Computed values

triclinic C₁₃H₂₁Cl₂Ir in P-1 by r2SCAN+rVV10 → splitting of the top two valence bands 0.00 eV
monoclinic Rb₃Dy₂HoO₆ in C2/m by r²SCAN → splitting of the top two valence bands 0.00 eV
trigonal RbNaThCl₆ in P-31c by r2SCAN+rVV10 → splitting of the top two valence bands 0.00 eV
K3TlS3 in C2/m by r2SCAN+rVV10 → splitting of the top two valence bands 0.00 eV
monoclinic CsZnBr₃ in C2/m by r2SCAN+rVV10 → splitting of the top two valence bands 0.13 eV
trigonal NaInSiF₆ in P312 by r²SCAN → splitting of the top two valence bands 2.46 eV
monoclinic Cs₃TlO₃ in C2/m by r2SCAN+rVV10 → splitting of the top two valence bands 0.00 eV
orthorhombic C₁₃H₁₁ClCuN₃ in Cmc2₁ by r2SCAN+rVV10 → splitting of the top two valence bands 0.15 eV